Calculated properties

InTe (C2/m, #12), under biaxial strain of -0.75% in the (001) plane by PBE+D3(BJ) → maximum distance from Te to its first-shell neighbors 2.917 Å, strain along the (001) plane normal 1.490 %
Cd4Mn2Se3Te3 (Pm), -3.6% biaxial strain in the (001) plane by DFT (PBE) → maximum distance from Te to its first-shell neighbors 2.827 Å, strain along the (001) plane normal 3.185 %
Sn₆SSe₃Te₂ (C2/m, #12), under biaxial strain of -2.4% in the (001) plane by DFT (r2SCAN) → maximum distance from Te to its first-shell neighbors 3.126 Å, strain along the (001) plane normal 2.113 %
ordered Cd₁.₅Zn₁.₅CTe (Cmm2, #35) by DFT (PBE) → maximum distance from Te to its first-shell neighbors 2.927 Å
BiNbTe4 (P21/m), at 3 GPa by r2SCAN+D3(BJ) → maximum distance from Te to its first-shell neighbors 3.660 Å, volumetric change -7.080 %
Cd3SSeTe (Imm2), -1% biaxial strain in the (001) plane by DFT (PBE) → maximum distance from Te to its first-shell neighbors 2.822 Å, strain along the (001) plane normal 1.385 %
Cd₅HgTe₆ (C2/m, #12), under 4 GPa pressure by DFT (PBE) → maximum distance from Te to its first-shell neighbors 3.034 Å, volumetric change -10.28 %
SnGeSb₂Te₅ (Cm, #8), under uniaxial strain of +1% in the [001] direction by DFT (r2SCAN) → maximum distance from Te to its first-shell neighbors 3.480 Å, mean transverse normal strain -0.084 %
AuFeOTe (Cmme, #67) by DFT (PBE) → maximum distance from Te to its first-shell neighbors 2.878 Å
Ge2Sb2Te5 (Cm), +2.4% biaxial strain in the (100) plane by DFT (r2SCAN) → maximum distance from Te to its first-shell neighbors 3.431 Å, strain along the (100) plane normal -2.337 %
FeCoSeTe (Pmm2, #25), under biaxial strain of -1.5% in the (001) plane by rev-vdW-DF2 → maximum distance from Te to its first-shell neighbors 2.469 Å, strain along the (001) plane normal 1.299 %
ordered MoSSe₀.₂₅Te₀.₇₅ (Cm, #8), under biaxial strain of +1.6% in the (100) plane by PBE+D3(BJ) → maximum distance from Te to its first-shell neighbors 2.718 Å, strain along the (100) plane normal -0.668 %
Pb₄SnS₂Te₃ (C2/m, #12), under biaxial strain of -1% in the (001) plane by DFT (PBEsol) → maximum distance from Te to its first-shell neighbors 3.259 Å, strain along the (001) plane normal 0.624 %
ordered W₀.₅Mo₀.₅Te₁.₂₅S₀.₂₅Se₀.₅ (Cm, #8), under biaxial strain of +2.4% in the (100) plane by r2SCAN+rVV10 → maximum distance from Te to its first-shell neighbors 2.758 Å, strain along the (100) plane normal -1.229 %
MnOTe (Imm2, #44), under biaxial strain of -2% in the (001) plane by DFT (PBEsol) → maximum distance from Te to its first-shell neighbors 2.678 Å, strain along the (001) plane normal 1.673 %
Ga4TeSe3 (P2/m), +1.5% biaxial strain in the (001) plane by r2SCAN+D3(BJ) → maximum distance from Te to its first-shell neighbors 2.650 Å, strain along the (001) plane normal -0.763 %